Simulation summary

r2SCAN meta-GGA run on Pt2PN3 (P21) finished: effective mass of electrons = 0.22 m_0
PET-OMAD-S (machine-learned potential) run on As4Hf2Pd (P-4m2), sheared by +0.75% between the [110] and [001] axes finished: strain energy per atom = 0.193 meV per atom, shearing stress (τ) = 0.457 GPa